## AlCW2 (space group P63/mmc)
vdW-DF3-opt1 results
mean atomic volume: 13.2 Å³ per atom

## MnRuSi4 (space group P4/mmm)
PBEsol results
mean atomic volume: 13.4 Å³ per atom